First-principles data

Calculations on Zr<sub>3</sub>Ni<sub>3</sub>Sb<sub>4</sub> [I-43d, cubic] with HSE06+D3 yield an E<sub>f</sub> of -0.9 eV/atom.
Calculations on InCrO<sub>3</sub> [R3c, rhombohedral] with r²SCAN+rVV10 yield an E<sub>f</sub> of -2.2 eV/atom.
Calculations on ordered Sr<sub>0.2</sub>Ca<sub>0.8</sub>O [C2/m, monoclinic] with r²SCAN+rVV10 yield an E<sub>f</sub> of -3.2 eV/atom.
Calculations on scandium(III) chloride [R-3, rhombohedral] (non-spin-polarized) with r²SCAN+rVV10 yield an E<sub>f</sub> of -2.5 eV/atom. Experiment gives ScCl3 (R-3) a formation enthalpy of -220.7 kcal/mol (298 K, solution calorimetry).
Calculations on eta-Zr<sub>3</sub>Zn<sub>3</sub>O with r²SCAN+rVV10 yield an E<sub>f</sub> of -1.1 eV/atom.
Calculations on γ′-Fe<sub>3</sub>NiN with r2SCAN meta-GGA yield an E<sub>f</sub> of -0.1 eV/atom.
With r²SCAN+rVV10, we obtain for NbBS [R-3m, rhombohedral] an E<sub>f</sub> of -1.1 eV/atom.
With GGA-PBEsol, we obtain for Ni2HfSb [P63/mmc] an E<sub>f</sub> of -0.6 eV/atom.
Calculations on CuTi16Sn3O40 [P1] with r2SCAN meta-GGA yield an E<sub>f</sub> of -2.9 eV/atom.
With r2SCAN meta-GGA, we obtain for rock-salt titanium monoboride (non-spin-polarized) an E<sub>f</sub> of -0.4 eV/atom. In experiments on TiB (Pnma), the formation enthalpy is -0.829 eV/atom (298 K).
With r2SCAN meta-GGA, we obtain for ThRuSi<sub>3</sub> [I4mm, tetragonal] an E<sub>f</sub> of -0.7 eV/atom.
Calculations on Y5Pt2 [C2/c] with r2SCAN meta-GGA yield an E<sub>f</sub> of -0.9 eV/atom.
Calculations on clinopyroxene magnesium metagermanate with r2SCAN meta-GGA yield an E<sub>f</sub> of -2.3 eV/atom. Experiment gives MgGeO3 (phase not stated) a formation enthalpy of -1208.3 kJ/mol (298 K).
With r2SCAN meta-GGA, we obtain for In<sub>31</sub>VN<sub>32</sub> [Pm-3m, cubic] an E<sub>f</sub> of 0.0 eV/atom.
Calculations on TaFeSi [Pnma, orthorhombic] with r2SCAN meta-GGA yield an E<sub>f</sub> of -0.5 eV/atom.
Calculations on NiPdGe<sub>2</sub> [P2<sub>1</sub>/m, monoclinic] with r2SCAN meta-GGA yield an E<sub>f</sub> of -0.3 eV/atom.
Calculations on Be<sub>7</sub>Sn<sub>8</sub>BiAs<sub>16</sub> [I-4, tetragonal] with r2SCAN meta-GGA yield an E<sub>f</sub> of -0.1 eV/atom.
Calculations on Sr<sub>7</sub>MnRu<sub>8</sub>F<sub>48</sub> [P1, triclinic] with r2SCAN meta-GGA yield an E<sub>f</sub> of -2.8 eV/atom.
With r²SCAN+rVV10, we obtain for Hg<sub>7</sub>In<sub>32</sub>CrSe<sub>24</sub> [P1, triclinic] an E<sub>f</sub> of -0.4 eV/atom.
Calculations on rhombohedral BiAlO3 [R3c] with HSE06 hybrid DFT yield an E<sub>f</sub> of -2.1 eV/atom.
Calculations on CsMn<sub>2</sub>P<sub>2</sub> [I4/mmm, tetragonal] with r2SCAN meta-GGA yield an E<sub>f</sub> of -0.7 eV/atom.
With r²SCAN+U+rVV10, we obtain for CrTiBr<sub>6</sub> [P-31c, trigonal] an E<sub>f</sub> of -1.2 eV/atom.
Calculations on ordered Ga<sub>0.75</sub>Al<sub>0.25</sub>N [Pm, monoclinic] with HSE06 hybrid DFT yield an E<sub>f</sub> of -0.8 eV/atom.
With HSE06 hybrid DFT, we obtain for Ti<sub>3</sub>Sn<sub>7</sub>O<sub>20</sub> [Cmmm, orthorhombic] an E<sub>f</sub> of -2.1 eV/atom.